{"formula": "ZrNiIr(211) surface", "sg": "#74", "case": "ISPIN = 1", "xc": "r2SCAN", "work function [eV]": 4.14}
{"formula": "Zn4TeSe3", "sg": "#25", "xc": "HSE06", "theoretical least direct gap [eV]": 2.03}
{"formula": "Y16Mo15PoO48", "sg": "#2", "xc": "r2SCAN+U", "formation energy [eV/atom]": -2.90}
{"formula": "Li8As2Se", "sg": "#71", "xc": "HSE06", "theoretical least direct gap [eV]": 1.84, "theoretical band gap with spin-orbit coupling [eV]": 1.82}